DFT results

We ran LDA on GeSiO4 (space group C2) (+1.5% biaxial strain in the (001) plane, other dimensions held) (remark: doubtful) and found that its reciprocal of the direction-averaged inverse hole effective mass is 3.175 m_e. When KO₆Sn₂Y (space group #123) is calculated with GGA-PBEsol, the reciprocal of the direction-averaged inverse hole effective mass is 1.528 m_e. We ran PBE+D4 on AlO₆SbSr₂ (space group #225) (remark: doubtful) and found that its reciprocal of the direction-averaged inverse hole effective mass is 0.943 m_e. We ran GGA-PBEsol on In3Ga2Al3P8 (space group Cm) (-0.75% biaxial strain in the (001) plane) and found that its reciprocal of the direction-averaged inverse hole effective mass is 0.248 m_e, its E_strained − E_unstrained is 1.279 meV atom⁻¹ and its half-trace of the in-plane stress tensor (compression negative) is -1.197 GPa. We ran AM05 on Al₂LuO₆Y (space group #123) and found that its reciprocal of the direction-averaged inverse hole effective mass is 0.728 m_e. When Ba₂O₆TiZr (space group #38) is calculated with GGA-PBEsol (remark: doubtful), the reciprocal of the direction-averaged inverse hole effective mass is 1.208 m_e. When Al₂InN₆Sc₃ (space group #8) ((001) plane strained biaxially by +1.5%) is calculated with r2SCAN+D3(BJ) (remark: doubtful), the reciprocal of the direction-averaged inverse hole effective mass is 0.680 m_e. We ran GGA-PBEsol on ClHNa₂ (space group #166) and found that its reciprocal of the direction-averaged inverse hole effective mass is 1.956 m_e, its isotropic shear modulus μ (Hill approximation) is 14.14 GPa, its E_Hill is 35.48 GPa, its c11 is 41.19 GPa and its c12 is 17.26 GPa. We ran vdW-DF-cx on BaLi₂O₇Ta₂ (space group #139) (under uniaxial strain of +1.5% in the [110] direction) and found that its reciprocal of the direction-averaged inverse hole effective mass is 1.380 m_e. When GeHfO₃ (space group #221) (pressure: 3 GPa) is calculated with LDA (remark: doubtful), the reciprocal of the direction-averaged inverse hole effective mass is 1.564 m_e. When Bi3SbS6 (space group R3m) is calculated with PBE+D3, the reciprocal of the direction-averaged inverse hole effective mass is 0.325 m_e. We ran GGA-PBE on BaO₆SrTi₂ (space group #38) (under uniaxial strain of -1.5% in the [001] direction) (remark: doubtful) and found that its reciprocal of the direction-averaged inverse hole effective mass is 1.216 m_e. We ran GGA-PBE on MoO₆W (space group #123) (remark: doubtful: the gap is so narrow that the bands may be inverted) and found that its reciprocal of the direction-averaged inverse hole effective mass is 1.750 m_e. When BGaP₂ (space group #160) ((0001) plane strained biaxially by +0.8%) is calculated with r2SCAN+D3(BJ), the reciprocal of the direction-averaged inverse hole effective mass is 0.257 m_e. When Ca3AlNbO7 (space group I4mm) is calculated with GGA-PBEsol, the reciprocal of the direction-averaged inverse hole effective mass is 1.287 m_e. We ran GGA-PBEsol on Ge₃NaP₃ (space group #26) and found that its reciprocal of the direction-averaged inverse hole effective mass is 0.561 m_e.